Calculated properties

We ran scalar-relativistic Hartree-Fock on the K–Ti pair (neutral atoms, isolated) (lowest electronic state found, spin-unrestricted) (remark: unlike r2SCAN's) and found that its difference between the numbers of majority- and minority-spin electrons at 0.4 Å is 3.
When the Na–Cl pair (neutral atoms, isolated) (lowest electronic state found, spin-unrestricted) is calculated with scalar-relativistic ωB97M-V (remark: unlike r2SCAN's), the difference between the numbers of majority- and minority-spin electrons at 0.45 Å is 0.00.
When an isolated pair of neutral Cs and La atoms (lowest electronic state found, spin-unrestricted) is calculated with scalar-relativistic r2SCAN (remark: spin-contaminated, so the true ground state's may differ), the difference between the numbers of majority- and minority-spin electrons at 2.2 Å is 2, the difference between the numbers of majority- and minority-spin electrons at 2.4 Å is 2, the difference between the numbers of majority- and minority-spin electrons at 2.6 Å is 2 and the difference between the numbers of majority- and minority-spin electrons at 3.25 Å is 2.
When the Li–Pb pair (neutral atoms, isolated) (lowest electronic state found, spin-unrestricted) is calculated with scalar-relativistic r2SCAN, the difference between the numbers of majority- and minority-spin electrons at 0.125 Å is 1, the difference between the numbers of majority- and minority-spin electrons at 0.15 Å is 1, the difference between the numbers of majority- and minority-spin electrons at 0.2 Å is 1, the difference between the numbers of majority- and minority-spin electrons at 0.25 Å is 1, the difference between the numbers of majority- and minority-spin electrons at 0.3 Å is 1 and the difference between the numbers of majority- and minority-spin electrons at 0.35 Å is 1.
We ran scalar-relativistic MP2 on the Al–Pt pair (neutral atoms, isolated) (lowest electronic state found, spin-unrestricted) (remark: unlike r2SCAN's) and found that its difference between the numbers of majority- and minority-spin electrons at 1 Å is 1.
We ran scalar-relativistic r2SCAN on the S–Ru pair (neutral atoms, isolated) (lowest electronic state found, spin-unrestricted) (remark: spin-contaminated, so the true ground state's may differ) and found that its difference between the numbers of majority- and minority-spin electrons at 0.3 Å is 2.
When the Mg–Sc pair (neutral atoms, isolated) (lowest electronic state found, spin-unrestricted) is calculated with scalar-relativistic CCSD(T) (remark: unlike r2SCAN's), the difference between the numbers of majority- and minority-spin electrons at 0.9 Å is 1, the difference between the numbers of majority- and minority-spin electrons at 1.8 Å is 3 and the difference between the numbers of majority- and minority-spin electrons at 2 Å is 3.
We ran scalar-relativistic r2SCAN on the O–Cl pair (neutral atoms, isolated) (lowest electronic state found, spin-unrestricted) and found that its difference between the numbers of majority- and minority-spin electrons at 0.35 Å is 1, its difference between the numbers of majority- and minority-spin electrons at 0.4 Å is 1, its difference between the numbers of majority- and minority-spin electrons at 0.45 Å is 1, its difference between the numbers of majority- and minority-spin electrons at 0.5 Å is 1, its difference between the numbers of majority- and minority-spin electrons at 0.6 Å is 1 and its difference between the numbers of majority- and minority-spin electrons at 0.7 Å is 1.